{"compound": "gas-phase dissociative ionization e⁻ + RhMeF2 → RhMeF⁺ + F + 2 e⁻", "method": "ωB97M-V//ωB97X-D3(BJ)", "remark": "not checked against measurements", "thermochemical threshold energy at 0 K [eV]": 12.89}
{"compound": "C", "space_group": "Fd-3m", "system": "Os on C's site, in its lowest form at each charge", "method": "HSE06", "relaxation volume (charge 0) [Å³]": 13.6, "slope of the formation energy with tensile biaxial strain in the (001) plane (charge 0) [meV/%]": -703, "slope of the formation energy with tensile strain under uniaxial stress along [110] (charge 0) [meV/%]": -348}
{"compound": "Al(C2H5)3Br* → Al(C2H5)3* + Br* on the Al-terminated Al3Ta(110) surface", "method": "harmonic transition-state theory on rev-vdW-DF2", "remark": "this method missed its lab check on barriers; the barrier may be too low, as DFT didn't follow the whole path", "log10 of the forward rate constant in s⁻¹ (200 °C)": 8.7, "log10 of the forward rate constant in s⁻¹ (300 °C)": 9.4, "log10 of the forward rate constant in s⁻¹ (400 °C)": 9.9, "log10 of the backward rate constant in s⁻¹ (300 °C, per site at unit coverages)": 7.0}
{"compound": "(21-32) TB in h.c.p. Zr", "method": "RPBE", "remark": "not checked against measurements", "work of separation [J/m²]": 2.57}
{"compound": "gas-phase reaction BMe2F → BMeF + Me", "method": "CCSD(T)//PBE0-D3(BJ)", "remark": "not checked against measurements", "bond dissociation enthalpy at 298 K [kJ/mol]": 438.8}
{"compound": "methylated amorphous SiO2 with 2.8 × 10¹⁴ Si-CH3/cm² and 1.4 × 10¹⁴ OH/cm² (SiOCH model)", "system": "SiH3Cl adsorbed, lateral cell area: 1.45 nm²", "method": "transition-state theory on rev-vdW-DF2//r2SCAN+rVV10", "remark": "not checked against measurements; one patch of a glass that a learned potential made; the slab may have a lower form", "Arrhenius activation energy of molecular desorption (250 °C) [eV]": 0.31, "log10 of the rate constant of molecular desorption in s⁻¹ (150 °C)": 11.6, "log10 of the rate constant of molecular desorption in s⁻¹ (250 °C)": 12.3, "log10 of the rate constant of molecular desorption in s⁻¹ (350 °C)": 12.7, "log10 of the rate constant of molecular desorption in s⁻¹ (450 °C)": 13.0}
{"compound": "low-density a-InGaZnO4 (ρ = 5.53 g/cm³)", "system": "In atom (neighbours O at 2.06, 2.13, 2.17, 2.23, 2.24 and 2.34 Å; nearest metal Ga at 2.84 Å; 5.05 Å from the defect) at an O vacancy holding one H (charge 0; as H on metal; the missing O was bonded to 1 In, 1 Ga and 1 Zn; nearest metals Zn at 1.8 Å, In at 2.4 Å, Ga at 2.8 Å, In at 3.2 Å and Zn at 3.4 Å)", "method": "LAK on r2SCAN geometries", "remark": "not checked against measurements; a learned potential made the glass; it may ionize in a larger cell; the isotropic part lacks core polarization; this form is never the stable one in HSE06", "isotropic ¹¹⁵In hyperfine coupling [MHz]": 72.3, "principal ¹¹⁵In hyperfine value (smallest in size) [MHz]": 71.2, "principal ¹¹⁵In hyperfine value (middle in size) [MHz]": 71.8, "principal ¹¹⁵In hyperfine value (largest in size) [MHz]": 74.0}
{"compound": "zinc-blende InP", "space_group": "F-43m", "system": "substitutional B impurity at the In site (B_In), BTE-RTA at 300 K, neutral defect density of 1e20 cm^-3", "method": "r2SCAN + T-matrix and Boltzmann transport", "remark": "this method missed its lab check", "phonon frequency (below which 50% of the heat is carried) [THz]": 1.2, "phonon mean free path (below which 50% of the heat is carried) [nm]": 480}